Simulation summary

| Compound | Symmetry | System | Theory | Theoretical band gap [eV] |
|---|---|---|---|---|
| ScRuPtSn | I-4m2 | (100) surface, 10.7 Å film | HISS | 0.00 |